Nb4InGeN2 (space group P-6m2) / optB86b-vdW / volume 14.8 Å³/atom
La3GeS2 (space group Immm) / DFT-PBEsol / computed band gap 0.00 eV